DFT results

With r2SCAN, we obtain for ThCo2Ge2(001) surface [I4/mmm, tetragonal] a specific surface energy of 1.5 J/m^2.